{"compound": "TaTiN3", "space_group": "#161", "method": "r²SCAN", "G [GPa]": 109, "Young's modulus [GPa]": 286}
{"compound": "GeI2", "space_group": "#164", "method": "r²SCAN+rVV10", "G [GPa]": 10, "Young's modulus [GPa]": 26}
{"compound": "AlGaSe3", "space_group": "#36", "method": "r²SCAN+rVV10", "G [GPa]": 21, "Young's modulus [GPa]": 54}
{"compound": "AlBiTeO6", "space_group": "#149", "method": "r²SCAN", "G [GPa]": 77, "Young's modulus [GPa]": 199}